| Crystal | Case | Functional | Remark | Energy of the activated complex relative to the reactant in the gas phase [eV] |
|---|---|---|---|---|
| reaction Ru(dmpd)2* → Ru(CH3C(CH)CHC(CH2)CH3)(dmpd)* + H* on Ru(0001) precovered with 7.5 O per nm² | 1.59 nm² cell, dmpd: 2,4-dimethylpentadienyl | r2SCAN+rVV10//rev-vdW-DF2 | the same calculation in rev-vdW-DF2 missed its lab check on clean surfaces' barriers; any barrier to entering the layer is left out | -1.17 |